First-principles data

Crystal, Space group, Case, Theory, Remark, Result
trigonal AlFe8Ti3, "P3m1, trigonal", "point defect Al(Fe)^0 (site 2 of 4), 36-atom cell", DFT-r2SCAN, doubtful, average nearest-neighbor outward relaxation at the defect site 0.022 Å; maximum host-atom displacement 0.050 Å
rhombohedral Cl6HfLi2, "R-3, rhombohedral", "2D form, 3 layers", HSE06+D3, -, ⟨dNN⟩ 2.466 Å; height difference Δz between the highest and lowest atoms 14.71 Å; mean interlayer spacing ⟨d⟩ 5.964 Å
rhombohedral AlO6Pb2Ta, "R-3, rhombohedral", "point defect Si(Al), 1 in 4", vdW-DF-cx, "doubtful: the moment doesn't fit the electron count, so bands are partly filled on this k-mesh", net spin magnetic moment per cell 0.776 μ_B; maximum local spin moment 0.095 μ_B
orthorhombic Cu5Rh, "Cmmm, orthorhombic", "point defect Rh(Cu)^0 (site 3 of 3), 36-atom cell", DFT-HSE06, -, DOS near EF (about ±0.4 eV) 0.335 states/eV per atom
Mg2AgInSe4, Cm, -, DFT-r2SCAN, -, conduction-band effective mass 0.15 m0
monoclinic Cl2Cu3SSe, "C2, monoclinic", -, WC, -, DOS near EF (about ±0.4 eV) 0.857 states/eV per atom
Ni3PtPd3Al, C2/c, -, DFT-r2SCAN, -, spin polarization P close to the Fermi level -54.78 %; maximum local spin moment 0.792 μ_B; formation energy referenced to the I4/mmm phases of Pt4Pd3Al and Ni4Pd3Al -15.29 meV/atom
trigonal In3Pt2, "P-3m1, trigonal", "point defect Ag(Pt), 16.7% Ag", r2SCAN+SOC, -, DOS near EF (about ±0.4 eV) 0.241 states/eV per atom
rhombohedral Cu2PdTi2Zn2, "R-3m, rhombohedral", "point defect Pd(Zn)^0, 28-atom cell, from the pure elements", SOGGA, doubtful: it includes the strain energy of another functional's geometry, E_form -0.09 eV
orthorhombic CuRb2S4Ta, "Fddd, orthorhombic", "(1 0 0) face, 5.5 Å film", DFT-PBEsol, -, CBM depth below vacuum 3.61 eV
Hf4Zr4C7N, Cm, -, DFT-HSE06, -, DOS near EF (about ±0.4 eV) 0.122 states/eV per atom
tetragonal BMg2Pd2Pt4, "I4/mmm, tetragonal", -, DFT-PBEsol, -, elastic modulus C33 254.7 GPa; elastic modulus C44 62.01 GPa; Poisson's ratio (Voigt–Reuss–Hill average) 0.349; longitudinal sound velocity vl (polycrystalline) 4.540 km s⁻¹; transverse sound velocity vt of the polycrystalline aggregate 2.188 km s⁻¹; Debye temperature from elastic constants 300.9 K
tetragonal Au2RhZn3, "P4/mmm, tetragonal", "point defect Au(Rh)^0, 24-atom cell", AM05, -, DOS near EF (about ±0.4 eV) 0.287 states/eV per atom
Ba3HfTi2O9, P-3m1, "neutral Ba vacancy (site 2 of 2), 30-atom cell", DFT-HSE06, "doubtful: the moment doesn't fit the electron count, so bands are partly filled on this k-mesh", theoretical maximum gap around the Fermi energy 2.279 eV; theoretical energy separation between the highest filled and lowest empty states 0.000 eV; net spin magnetic moment per cell 1 μ_B; maximum local spin moment 0.376 μ_B
tetragonal Ag4CuMg5, "P4/mmm, tetragonal", "point defect v(Mg)^0 (site 1 of 3), 40-atom cell", DFT-r2SCAN, -, DOS near EF (about ±0.4 eV) 0.289 states/eV per atom
ScCd3InO6, R3m, "neutral Sc vacancy, 44-atom cell", optB88-vdW, -, net spin magnetic moment per cell 2.998 μ_B; maximum local spin moment 0.259 μ_B
tetragonal PdRh2Ti3, "P4/mmm, tetragonal", "(1 1 0) face, 4.1 Å film", DFT-HSE06, -, work function 4.10 eV
monoclinic Ba4GeSiTe8, "Pm, monoclinic", -, rVV10, doubtful: it includes the strain energy of another functional's geometry, heat of formation -1.02 eV atom⁻¹
tetragonal NV, "I4_1md, tetragonal", "(1 1 0) face, 7.5 Å film", DFT-HSE06, doubtful: it includes the strain energy of another functional's geometry, E_surf 3.35 J m-2
tetragonal ordered PbSe0.4Te0.6, "I4/mmm, tetragonal", "(1 0 0) face, 8.9 Å film", HSE12, -, theoretical E_gap 1.44 eV
orthorhombic LaRh2Zn5, "Immm, orthorhombic", "(0 1 0) face, 11.2 Å film", DFT-HSE06, doubtful: it includes the strain energy of another functional's geometry, E_surf 1.02 J m-2
Ta4Mo3, C2/m, "(100) surface, 10.1 Å film", WC, doubtful: it includes the strain energy of another functional's geometry, E_surf 3.28 J m-2
ZrSe2I2, C2/m, "sheet, 1 layer", DFT (LDA), -, CBM depth below vacuum 4.65 eV
orthorhombic Hf5Ru6Zr, "Cmmm, orthorhombic", "(0 1 0) face, 13.6 Å film", DFT-r2SCAN, -, DOS near EF (about ±0.2 eV) 0.515 states/eV per atom